DFT results

According to DD-r²SCAN, the point defect $\mathrm{V_{O}}$ in ZrSiO$_{4}$ (I4$_{1}$/amd) (energetically preferred configuration in each charge state) (remark: not checked against measurements) has a (0/2+) CTL above the VBM of 4.02 eV, a linear pressure coefficient of ε(+2/0) − E$_{VBM}$ of -17 meV/GPa and a pressure coefficient of E$_{C}$ − ε(+2/0) of 44 meV/GPa. According to DFT-HSE06, the point defect $\mathrm{Fe_{i}}$ in 4H-SiC (energetically preferred configuration in each charge state) (remark: not checked against measurements) has a (+/2+) CTL above the VBM of 0.93 eV, a linear pressure coefficient of ε(+2/+1) − E$_{VBM}$ of 27 meV/GPa and a pressure coefficient of E$_{C}$ − ε(+2/+1) of -24 meV/GPa. According to DFT-HSE06, the point defect $\mathrm{Sb_{Mo}}$ in 2H-MoSe$_{2}$ (remark: this method missed its lab check) has a (-/0) CTL above the VBM of 0.48 eV and a (-/0) CTL below the CBM of 0.94 eV. According to DFT-HSE06, the point defect $\mathrm{P_{i}}$ in rocksalt MgO (remark: a lower state may be missing; the guest may have taken a host atom's site; the host's gap may be too narrow; this method missed its lab check) has a (3-/-) CTL above the VBM of 5.92 eV and a (3-/-) CTL below the CBM of 0.62 eV. According to DD-r²SCAN, the point defect $\mathrm{V_{N}}$ in wurtzite AlN (energetically preferred configuration in each charge state) (remark: not checked against measurements) has a (0/+) CTL above the VBM of 4.75 eV, a linear pressure coefficient of ε(+1/0) − E$_{VBM}$ of 1 meV/GPa and a pressure coefficient of E$_{C}$ − ε(+1/0) of 42 meV/GPa. At the DD-RSH-CAM level, the point defect $\mathrm{Cu_{Al}}$ in α-AlF$_{3}$ (remark: less sure for a partly filled d or f shell; the host's gap may be too wide; this method missed its lab check) shows a (-/0) CTL above the VBM of 7.21 eV, a (-/0) CTL below the CBM of 8.31 eV, a (2-/-) CTL above the VBM of 14.15 eV and a (2-/-) CTL below the CBM of 1.36 eV. According to G0W0@r²SCAN + r²SCAN relaxation energies, interstitial As in HfZrO4 (Cmmm) (remark: a lower state may be missing; the host's gap may be too narrow; the carriers probably lie mostly on the host's atoms; not converged with the cell's size; not checked against measurements) has a (3-/-) CTL above the VBM of 3.97 eV. At the r²SCAN with HSE06 band edges level, the point defect $\mathrm{B_{i}}$ in α-Si$_{3}$N$_{4}$ (P31c) (remark: a lower state may be missing; an unsure finite-size correction; the host's gap may be too narrow) shows a (2+/3+) CTL above the VBM of 1.55 eV and a (2+/3+) CTL below the CBM of 4.58 eV. According to DFT-HSE06, interstitial Cl in ferroelectric LiNbO3 (R3c) (remark: a lower state may be missing; the guest may have taken a host atom's site; the host's gap is unsure; this method missed its lab check) has a (+/3+) CTL above the VBM of 2.03 eV, a (+/3+) CTL below the CBM of 3.20 eV, a (-/+) CTL above the VBM of 2.90 eV and a (-/+) CTL below the CBM of 2.33 eV. According to r²SCAN with HSE06 band edges, Fe on Si's site in alpha-quartz SiO2 (P3221) (remark: less sure for a partly filled d or f shell; the host's gap may be too narrow; this method missed its lab check) has a (0/+) CTL above the VBM of 1.18 eV, a (0/+) CTL below the CBM of 6.61 eV, a (-/0) CTL above the VBM of 2.91 eV and a (-/0) CTL below the CBM of 4.88 eV. At the DFT-HSE06 level, the point defect $\mathrm{B_{O}}$ in monoclinic ZrO$_{2}$ (P2$_{1}$/c) (Wyckoff 4e, neighbour shell 3 × Zr + 1 × O, d$_{avg}$ = 2.21 Å) (remark: the host's gap may be too narrow) shows a (+/3+) CTL above the VBM of 3.70 eV, a (+/3+) CTL below the CBM of 1.57 eV, a (-/+) CTL above the VBM of 4.50 eV, a (-/+) CTL below the CBM of 0.77 eV, a (3-/-) CTL above the VBM of 4.72 eV and a (3-/-) CTL below the CBM of 0.55 eV. At the r²SCAN+rVV10 level, C substitutional at the Te site of freestanding single-layer 2H-MoTe$_{2}$ (remark: such values missed their lab check) shows a (-/0) CTL above the VBM of 0.96 eV, a (-/0) CTL below the CBM of 0.22 eV, a (0/-1) charge transition level relative to the vacuum level of -4.12 eV, a (2-/-) CTL above the VBM of 1.61 eV, a (2-/-) CTL below the CBM of -0.43 eV and a (-1/-2) charge transition level relative to the vacuum level of -3.47 eV. At the DD-RSH-CAM level, As on In's site in zinc-blende InP (F-43m) shows a (+/2+) CTL above the VBM of 0.67 eV, a (+/2+) CTL below the CBM of 0.78 eV, a (0/+) CTL above the VBM of 0.97 eV and a (0/+) CTL below the CBM of 0.48 eV. At the DFT-HSE06 level, vanadium on W's site in free-standing monolayer WS2 (2H) under 4% biaxial tension (remark: such values missed their lab check) shows a (-/0) CTL above the VBM of 0.72 eV, a (-/0) CTL below the CBM of 0.66 eV and a (0/-1) charge transition level relative to the vacuum level of -5.17 eV. According to DFT-HSE06, interstitial Au in alpha-Al2O3 (R-3c) (net spin 0 μB at charge +1 and 1 μB at charge 0, in a metastable form at charge 0) (remark: one charge is never the lowest (negative U); it has rearranged away from the named sites) has a (0/+) CTL above the VBM of 7.23 eV and a (0/+) CTL below the CBM of 0.88 eV. According to DD-r²SCAN, Li on Zn's site next to interstitial H in InGaZnO4 (P2/m) (with its cations ordered, net spin 1 μB at charge +1 and 0 μB at charge 0) has a (0/+) CTL above the VBM of 0.79 eV and a (0/+) CTL below the CBM of 3.29 eV. According to DFT-HSE06, Co substitutional at the Mo site of freestanding single-layer 2H-MoS$_{2}$ (remark: such values missed their lab check) has a (+/2+) CTL above the VBM of -0.53 eV, a (+/2+) CTL below the CBM of 2.75 eV, a (+2/+1) charge transition level relative to the vacuum level of -6.91 eV, a (0/+) CTL above the VBM of 0.28 eV, a (0/+) CTL below the CBM of 1.94 eV and a (+1/0) charge transition level relative to the vacuum level of -6.10 eV. According to G0W0@r²SCAN + r²SCAN relaxation energies, the point defect $\mathrm{Cr_{Te}}$ in alpha-TeO$_{2}$ (remark: less sure for a partly filled d or f shell; the host's gap may be too narrow; not converged with the cell's size; not checked against measurements) has a (+/2+) CTL above the VBM of 1.25 eV. According to r²SCAN+rVV10 with HSE06 band edges + a hydrogenic model with r²SCAN's band mass, the point defect $\mathrm{Se_{As}}$ in zincblende InAs (remark: spin-orbit coupling matters here, and is left out; this method missed its lab check) has a (0/+) CTL above the VBM of 0.42 eV and a (0/+) CTL below the CBM of 0.00 eV. At the DFT-HSE06 level, the point defect $\mathrm{Sn_{Sc}}$ in ScAl$_{7}$N$_{8}$ (scandium aluminum nitride) (Cm) (ordered phase of the alloy) (remark: the host's gap may be too narrow; this method missed its lab check) shows a (-/+) CTL above the VBM of 4.68 eV and a (-/+) CTL below the CBM of 0.70 eV. At the DFT-r2SCAN level, the point defect $\mathrm{Na_{Ca}}$ in α-CaF$_{2}$ (energetically preferred configuration in each charge state) (remark: one charge would lose its carrier to a band; not checked against measurements) shows a (0/+) CTL above the VBM of -0.23 eV, a linear pressure coefficient of ε(+1/0) − E$_{VBM}$ of -12 meV/GPa and a pressure coefficient of E$_{C}$ − ε(+1/0) of 79 meV/GPa. At the DFT-r2SCAN level, the point defect $\mathrm{H_{i}}$ in m-HfO$_{2}$ (total spin moment of 0 μB in the +1 charge state and 1 μB in the 0 charge state, with a metastable structure in the 0 charge state) (remark: one charge is never the lowest (negative U); one charge would lose its carrier to a band; this method missed its lab check) shows a (0/+) CTL above the VBM of 4.60 eV and a (0/+) CTL below the CBM of -0.02 eV. At the DFT-r2SCAN level, O interstitial in amorphous In-Ga-Zn-O (In:Ga:Zn = 3:1:1) (averaged over sites) (remark: a learned potential made the glass; not checked against measurements, and a related check on crystals missed) shows a (2-/0) CTL above the VBM of 0.67 eV. According to DD-r²SCAN, the point defect $\mathrm{Cu_{Al}}$ in rhombohedral LaAlO$_{3}$ (energetically preferred configuration in each charge state) (remark: not checked against measurements) has a (2-/-) CTL above the VBM of 5.10 eV. At the DFT-HSE06 level, S on O's site in YAG (Y3Al5O12) (Ia-3d) (remark: an unsure finite-size correction; the host's gap may be too narrow) shows a (4+/6+) CTL above the VBM of 1.16 eV and a (4+/6+) CTL below the CBM of 5.13 eV. According to r²SCAN with HSE06 band edges, B on Ce's site in ceria (CeO2) (Fm-3m) (remark: r2SCAN misplaces the host's 4f levels; the host's gap may be too narrow; the carriers probably lie mostly on the host's atoms; this method missed its lab check) has a (-/3+) CTL above the VBM of 1.45 eV and a (-/3+) CTL below the CBM of 2.18 eV. According to rev-vdW-DF2, Sn on B's site beside Cl on N's site in free-standing monolayer h-BN (remark: such values missed their lab check) has a (0/+) CTL above the VBM of 0.62 eV, a (+1/0) charge transition level relative to the vacuum level of -5.35 eV, a (-/0) CTL above the VBM of 2.67 eV and a (0/-1) charge transition level relative to the vacuum level of -3.30 eV. At the DFT-HSE06 level, Ga on Sb's site in rhombohedral Sb2Te3 (R-3m) (remark: an unsure finite-size correction; spin-orbit coupling matters here, and is left out; a charge may not be stable; this method missed its lab check) shows a (-/0) CTL above the VBM of 0.12 eV, a (-/0) CTL below the CBM of 0.32 eV, a (2-/-) CTL above the VBM of 0.12 eV and a (2-/-) CTL below the CBM of 0.31 eV. At the DFT-HSE06 level, the $\mathrm{As_{Ga}}$-$\mathrm{V_{Ga}}$ associate in zincblende GaAs (energetically preferred configuration in each charge state) shows a (2-/-) CTL above the VBM of 1.22 eV, a linear pressure coefficient of ε(-1/-2) − E$_{VBM}$ of 29 meV/GPa and a pressure coefficient of E$_{C}$ − ε(-1/-2) of 88 meV/GPa. At the DFT-HSE06 level, the point defect $\mathrm{C_{Ti}}$ in rutile TiO$_{2}$ (P4$_{2}$/mnm) (remark: the host's gap is unsure) shows a (0/4+) CTL above the VBM of 0.90 eV and a (0/4+) CTL below the CBM of 2.51 eV. At the HISS level, the point defect $\mathrm{Pt_{Ga}}$ in CuAu-I ordered InGaAs$_{2}$ (total spin moment of 0 μB in the +1 charge state and 1 μB in the 0 charge state) (remark: the spin is unsure; this method missed its lab check) shows a (0/+) CTL above the VBM of 0.16 eV and a (0/+) CTL below the CBM of 0.78 eV. According to DFT-HSE06, S-substitutional B in freestanding ML 1T-SnS$_{2}$ (remark: the same atoms are lower as another defect; such values missed their lab check) has a (+/2+) CTL above the VBM of 0.41 eV, a (+/2+) CTL below the CBM of 2.11 eV, a (+2/+1) charge transition level relative to the vacuum level of -7.03 eV, a (-/+) CTL above the VBM of 1.63 eV, a (-/+) CTL below the CBM of 0.90 eV and a (+1/-1) charge transition level relative to the vacuum level of -5.82 eV.